Compound & Case & Method & Remark & Ionisation energy (face near the dopants) [eV] & Ionisation energy (far face) [eV] & Electron affinity (face near the dopants) [eV] & Electron affinity (far face) [eV] & Computed band gap (counting any surface states) [eV] \\
\hline
a free-standing (001) film of 6 cation layers cut from monoclinic (P21/c) HfO2 & 2×1 cell, bare, doped with 1 Zr for Hf per 53 Å² cell, dopants in the outermost cation layer & r²SCAN+rVV10 & not checked against measurements; the k-mesh can miss a band edge & 7.33 & 7.40 & 3.22 & 3.29 & 4.11 \\